Computed values

Ga5PAs4 in R3m, (11-20) surface, 8.1 Å film by PET-MAD-S 1.6 (machine-learned potential) -> surface energy 0.70 J/m²
InScN₂ in P4/mmm by DFT (LDA) (remark: doubtful) -> mean electronic relative permittivity 11.05, long-wavelength refractive index (mean over directions) 3.325
FeB-type TiSi in Pnma, (010) surface, 5.5 Å film by PET-OMAD-S (machine-learned potential) -> surface energy 2.13 J/m²
FeTaO4 in P21/c by WC -> largest spin moment on one atom 3.896 μB [expt.: FeTaO4 (P42/mnm): ordered moment 2.96 μB (for Fe, 77 K)]
HfZrH4 in Imma, Nb substituting for Zr (site 2 of 2), 1 in 4 by DFT-PBE -> density of states within about 0.4 eV of the Fermi level 0.294 states/eV per atom
FeB in Pnma, (001) surface, 4.0 Å film by DFT-PBE -> density of states within about 0.2 eV of the Fermi level 0.384 states/eV per atom, spin polarisation near the Fermi level -32.61 %, largest spin moment on one atom 2.286 μB
Sb₂TeSe in P3m1, S on the Se site (site 1 of 3), 1-in-12 replacement by PBE+D3(BJ) -> lattice constant a 4.188 Å, lattice constant c 22.76 Å, mean distance from the doped site to its 3 nearest neighbours 2.728 Å, change in volume per atom -0.429 %
BiY₃Se₄ in Pm-3m by DFT (LDA) (remark: doubtful: it includes the strain energy of another functional's geometry) -> energy of formation -1.38 eV per atom
CuCl in P4₂/ncm, freestanding sheet, 3L by DFT-HSE06 -> electron affinity 3.02 eV
Zr₃HfO₈ in Immm by DFT-PBE -> volume 13.0 Å³ per atom
NiPd in P-6m2 by RPBE -> density of states within about 0.2 eV of the Fermi level 2.030 states/eV per atom, mean Fermi velocity 1.935 10⁵ m/s, spin polarisation near the Fermi level -84.05 %, largest spin moment on one atom 0.861 μB
AlInGaPSb2 in P21 by DFT-HSE06 -> calculated widest gap near the Fermi level 0.915 eV, calculated gap between filled and empty levels 0.915 eV